Computed values

Calculations on the reaction HCOOH* → HCO* + OH* on Ru(10-15) precovered with 0.6 cymene per nm² (1.69 nm² cell, cymene: p-cymene) with optB88-vdW//rev-vdW-DF2 (remark: the same calculation in rev-vdW-DF2 missed its lab check on clean surfaces' barriers; the search may have missed a lower arrangement of the layer; the clean surface's value is doubtful; the clean surface's cell may differ in width) yield an energy of the transition state less that on the clean surface, both relative to the gas of -0.07 eV.
With r2SCAN+rVV10//rev-vdW-DF2, we obtain for the reaction MoF* → Mo* + F* on Mo(321) precovered with 5.4 F per nm² (1.11 nm² cell) (remark: the same calculation in rev-vdW-DF2 missed its lab check on clean surfaces' barriers) an energy of the transition state less that on the clean surface, both relative to the gas of 1.06 eV.
Calculations on the reaction NH3* → NH2* + H* on Ir(111) precovered with 3.1 acac per nm² (1.61 nm² cell, acac: acetylacetonate) with RPBE//rev-vdW-DF2 (remark: the layer has a lower arrangement that the search missed; the layer rearranges into a lower form than its reference; the search may have missed a lower arrangement of the layer; the clean surface's cell may differ in width) yield an energy of the transition state less that on the clean surface, both relative to the gas of 0.83 eV.